First-principles data

Zr2SbAs3S12 in Pm by r2SCAN+rVV10 (remark: doubtful: it includes the strain energy of another functional's geometry) -> enthalpy of formation -0.59 eV per atom